compound, system, functional, remark, result
rutile-structured TiO₂, "single-domain (111) film, +1% epitaxial strain, C2/c phase, parent rutile axes a ≤ b, T = 0 K, fixed strain", r²SCAN+rVV10 with PBEsol's Born charges and ε∞, this method missed its lab check; its symmetry isn't settled; undoped rutile TiO2 comes out much too soft, "out-of-plane εr between E = −1 and +1 MV/cm 269; induced out-of-plane polarisation at a field of 1 MV/cm 23.75 μC cm⁻²; ESD (1 MV/cm, field normal to film) 11.08 J/cm³"
Ti-site-substituted SrTiO₃ in the perovskite structure (1 Zr per 4 f.u.), "fully strained (001) film on SrMoO₃, space group P1, axes apc ≤ bpc, single domain, T = 0 K, fixed strain", r²SCAN+rVV10 with PBEsol's Born charges and ε∞, "this method missed its lab check; for one orientation of the dopants; the cell is polar, so this may be a frozen ferroelectric's response; omits the quantum motion that keeps real SrTiO3 non-polar", out-of-plane εr between E = −1 and +1 MV/cm 52.0; induced polarization along the film normal at E = 1 MV/cm (stiffer bias polarity) 3.97 μC cm⁻²; out-of-plane energy storage density at 1 MV/cm (stiffer polarity) 1.93 J/cm³